Calculated properties

Compound	Symmetry	System	Method	Result
β-tellurium(VI) oxide	-	-	r²SCAN with independent particles and HSE06's gap	spread of the absorption onset energy E<sub>onset</sub> between polarisations 0.07 eV; high-frequency dielectric constant ε<sub>∞</sub> in the independent-particle approximation 4.66; maximum theoretical power conversion efficiency (PCE) of a solar absorber layer 500 nm thick 5.8 %; α(589 nm) 0.00 per μm
Ba<sub>2</sub>MgH<sub>6</sub>	P-3m1	gap: G0W0, wavelength: 589, thickness: 500	r²SCAN with independent particles and G0W0's gap	spread of the absorption onset energy E<sub>onset</sub> between polarisations 0.34 eV; α(589 nm) 0.00 per μm; maximum theoretical power conversion efficiency (PCE) of a solar absorber layer 500 nm thick 0.0 %; high-frequency dielectric constant ε<sub>∞</sub> in the independent-particle approximation 3.80; constringence 26.4
Ni<sub>2</sub>V<sub>4</sub>O<sub>9</sub>	Cc	-	r²SCAN+U with independent particles and r²SCAN+U's gap	spread of the absorption onset energy E<sub>onset</sub> between polarisations 0.02 eV; high-frequency dielectric constant ε<sub>∞</sub> in the independent-particle approximation 12.23; α(589 nm) 4.17 per μm; maximum theoretical power conversion efficiency (PCE) of a solar absorber layer 50 nm thick 7.0 %
TiGe<sub>2</sub>O<sub>6</sub>	P4<sub>2</sub>/mnm	gap: own, wavelength: 589, thickness: 500	r²SCAN with independent particles and r²SCANh's gap	spread of the absorption onset energy E<sub>onset</sub> between polarisations 0.31 eV; α(589 nm) 0.00 per μm; maximum theoretical power conversion efficiency (PCE) of a solar absorber layer 500 nm thick 0.1 %; high-frequency dielectric constant ε<sub>∞</sub> in the independent-particle approximation 4.54; constringence 25.1
magnesium germanium diphosphide (MgGeP<sub>2</sub>)	I-42d	-	r²SCAN with independent particles and HSE06's gap	spread of the absorption onset energy E<sub>onset</sub> between polarisations 0.16 eV; high-frequency dielectric constant ε<sub>∞</sub> in the independent-particle approximation 8.26
Mg2SnGeP4	I-4	-	r²SCAN with independent particles and HSE06's gap	spread of the absorption onset energy E<sub>onset</sub> between polarisations 0.12 eV; high-frequency dielectric constant ε<sub>∞</sub> in the independent-particle approximation 8.15; maximum theoretical power conversion efficiency (PCE) of a solar absorber layer 500 nm thick 10.9 %; α(589 nm) 0.00 per μm
Ti<sub>2</sub>VO<sub>4</sub>	Fdd2	-	r²SCAN+U with independent particles and r²SCAN+U's gap	spread of the absorption onset energy E<sub>onset</sub> between polarisations 0.52 eV; high-frequency dielectric constant ε<sub>∞</sub> in the independent-particle approximation 7.48; α(589 nm) 21.11 per μm; maximum theoretical power conversion efficiency (PCE) of a solar absorber layer 50 nm thick 8.7 %
TeSe<sub>2</sub>	C2	-	r²SCAN with independent particles and HSE06's gap	spread of the absorption onset energy E<sub>onset</sub> between polarisations 0.33 eV; high-frequency dielectric constant ε<sub>∞</sub> in the independent-particle approximation 24.88; maximum theoretical power conversion efficiency (PCE) of a solar absorber layer 500 nm thick 24.0 %; α(589 nm) 78.45 per μm